{"compound": "Al2GaAs3(010) surface", "space_group": "Pmn21, no. 31", "system": "12.1-Å-thick slab", "method": "optB88-vdW", "EA [eV]": 4.23}